GaAlO<sub>3</sub> in R-3, No. 148, R-3 order with 25% unlike pairs
functional: GGA-PBE
density: 5.104 g/cm³
mean distance to the nearest neighbour: 1.899 Å

Ti<sub>2</sub>CN in R-3m, No. 166
functional: GGA-PBE
density of states within about 0.2 eV of the Fermi level: 0.318 states/eV per atom
mean Fermi velocity: 6.201 10⁵ m/s

Pb<sub>3</sub>Ti<sub>2</sub>SnO<sub>9</sub> in P4/mmm, No. 123
functional: PBEsol+U
theoretical band gap: 2.07 eV

SnSTe, 2D sheet
functional: GGA-PBE
remark: doubtful
work function: 4.83 eV